Simulation summary

- monoclinic In1 Mg8 Pd2 Pt4 Zn1 (P2/m, #10): PET-MAD-S 1.6 (machine-learned potential) ΔH_f -0.69 eV per atom
- rhombohedral Fe1 La2 Mn1 O6 (R-3, #148): GGA-PBEsol ΔH_f -2.65 eV per atom